First-principles data

At the rev-vdW-DF2 level, atomic Si adsorbed on Ni-terminated δ-Ni2Si(100) (axes b < a < c) (remark: the surface itself rearranges) shows a shortest bond from adsorbate Si to surface Ni of 2.35 Å and a shortest bond from adsorbate Si to surface Si of 2.39 Å.

According to r2SCAN+rVV10, SiH3(NEt2) adsorbed on bare NiAl(110) (molecular adsorbate, areal density 1.08 nm⁻²) has a shortest bond from adsorbate Si to surface Ni of 2.26 Å, a shortest bond from adsorbate N to surface Al of 2.16 Å, a shortest bond from adsorbate H to surface Ni of 1.53 Å, a largest change in Si-H bond length on adsorption of 0.258 Å, a largest change in Si-N bond length on adsorption of 0.109 Å and a largest change in C-N bond length on adsorption of 0.033 Å.

According to r2SCAN+rVV10, SiH3(NMe2) adsorbed on bare NiSi(010), in the setting Pnma, whose b is the shortest axis (molecular adsorbate, areal density 0.89 nm⁻²) (remark: the thin slab distorts; the surface is metastable, as it has a lower form) has a shortest bond from adsorbate Si to surface Ni of 2.21 Å, a shortest bond from adsorbate N to surface Si of 1.95 Å, a shortest bond from adsorbate H to surface Ni of 1.59 Å, a largest change in Si-H bond length on adsorption of 0.223 Å, a largest change in Si-N bond length on adsorption of 0.156 Å and a largest change in C-N bond length on adsorption of 0.035 Å.